Task: estimate the HSE06, of the electrons alone, at long wavelengths result for Ca2(CN2)F2 (C2/m).
Answer: birefringence magnitude 0.243 and refractive index 1.556

Task: estimate the r2SCAN, of the electrons alone, at long wavelengths result for ordered Ge0.8Si0.2 (I4_1/a).
Answer: birefringence magnitude 0.002 and refractive index 3.862

Q: What does HSE06, of the electrons alone, at long wavelengths give for MgSe2O5 (Pbcn)?
A: The birefringence magnitude is 0.030 and the refractive index is 1.803.

Task: estimate the HSE06, of the electrons alone, at long wavelengths result for CsTa(BO3)2 (R-3m).
Answer: birefringence magnitude 0.195 and refractive index 1.726

Q: What does HSE06, of the electrons alone, at long wavelengths give for Na2TiO2S (C2/c)?
A: The birefringence magnitude is 0.241 and the refractive index is 1.847.

Q: What does r2SCAN, of the electrons alone, at long wavelengths give for K2NaGaP2 (Ibam)?
A: The birefringence magnitude is 0.360.

Q: What does r2SCAN, of the electrons alone, at long wavelengths give for NaSn2Br5 (C2/c)?
A: The birefringence magnitude is 0.175 and the refractive index is 2.198.

Task: estimate the r2SCAN, of the electrons alone result for MgCN2 (R-3m).
Answer: birefringence magnitude 0.508 and refractive index 1.794

Task: estimate the r2SCAN, of the electrons alone, at long wavelengths result for Pb2SnF6 (Cmcm).
Answer: birefringence magnitude 0.022 and refractive index 1.770

Q: What does r2SCAN, of the electrons alone, at long wavelengths give for AgVO3 (R3c)?
A: The birefringence magnitude is 0.531 and the refractive index is 2.683.

Task: estimate the r2SCAN, of the electrons alone, at long wavelengths result for HfS2 (I4_1/amd).
Answer: birefringence magnitude 0.191 and refractive index 2.919
When HfS2 (P-3m1) is measured, the refractive index is 2.49.

Q: What does r2SCAN, of the electrons alone, at long wavelengths give for KNi2S3 (R-3m)?
A: The birefringence magnitude is 1.604.

Q: What does HSE06, of the electrons alone, at long wavelengths give for BiB2O4F (P3_2)?
A: The birefringence magnitude is 0.039 and the refractive index is 1.855.

Q: What does r2SCAN, of the electrons alone, at long wavelengths give for α-GaTe?
A: The birefringence magnitude is 0.359 and the refractive index is 2.940.

Q: What does r2SCAN, of the electrons alone, at long wavelengths give for Rb2KZn2F7 (I4/mmm)?
A: The birefringence magnitude is 0.006 and the refractive index is 1.499.

Task: estimate the r2SCAN, of the electrons alone, at long wavelengths result for Rb2MoSe4 (P2_1/m).
Answer: birefringence magnitude 0.184 and refractive index 2.198

Task: estimate the r2SCAN, of the electrons alone, at long wavelengths result for K3OBr (Pm-3m).
Answer: birefringence magnitude 0.000 and refractive index 1.647

Q: What does r2SCAN, of the electrons alone, at long wavelengths give for KCuTe2 (P4/mbm)?
A: The birefringence magnitude is 2.325 and the refractive index is 3.530.

Task: estimate the r2SCAN, of the electrons alone, at long wavelengths result for NaBe4P3 (P-3m1).
Answer: birefringence magnitude 0.312 and refractive index 2.786

Q: What does r2SCAN, of the electrons alone, at long wavelengths give for KBr2Cl (P2/m)?
A: The birefringence magnitude is 1.458 and the refractive index is 2.086.

Q: What does r2SCAN, of the electrons alone, at long wavelengths give for Na3AlF6 (R-3)?
A: The birefringence magnitude is 0.003 and the refractive index is 1.334.
Experimentally, Na3AlF6 (P21/c) has a refractive index of 1.35 (at 5000 nm). Experimentally, Na3AlF6 (cryolite, P21/c) has a size of the birefringence of 0.001 (single crystal, at 589 nm).

Task: estimate the r2SCAN, of the electrons alone, at long wavelengths result for HP-Bi2O3 (P31c).
Answer: birefringence magnitude 0.020 and refractive index 2.590
Experimentally, Bi2O3 (monoclinic, P21/c) has a refractive index of 2.45 (at 589 nm, only one index listed).

Task: estimate the r2SCAN, of the electrons alone result for BaLaAgCl6 (P3).
Answer: birefringence magnitude 0.022 and refractive index 1.901

Q: What does r2SCAN, of the electrons alone, at long wavelengths give for UMoO6 (R3)?
A: The birefringence magnitude is 0.121 and the refractive index is 2.744.